crystal & space group & system & method & remark & result \\
\hline
h-BN & P63/mmc & P on B's site & HSE06 hybrid DFT & - & nearest-neighbour P–N distance, charge state +2 1.60 Å; P displacement from the ideal lattice site, charge state +2 0.77 Å; nearest-neighbour P–N distance, charge state +1 1.62 Å; P displacement from the ideal lattice site, charge state +1 0.51 Å; nearest-neighbour P–N distance, charge state 0 1.69 Å; P displacement from the ideal lattice site, charge state 0 0.65 Å \\
InAl$_7$N$_8$ & No. 8 & P$_{\mathrm{i}}$ defect, ordered phase of the alloy & DD-RSH-CAM & the guest may have taken a host atom's site & nearest-neighbour P–N distance, charge state +5 1.65 Å \\
ScAl$_7$N$_8$ & No. 8 & P$_{\mathrm{N}}$ defect, ordered-alloy cell, site 2a, Al coordination number 4, mean interatomic distance to these Al atoms 1.94 Å & HSE06 hybrid DFT & - & nearest-neighbour P–N distance, charge state +6 1.68 Å; P displacement from the ideal lattice site, charge state +6 1.60 Å; nearest-neighbour P–N distance, charge state +2 1.84 Å; P displacement from the ideal lattice site, charge state +2 0.37 Å; nearest-neighbour P–Al distance, charge state +1 2.26 Å; P displacement from the ideal lattice site, charge state +1 0.07 Å \\